Calculated properties

Calculations on scandium oxysulfide [P-3m1] with TASK yield a CBM effective mass of 0.80 m_0.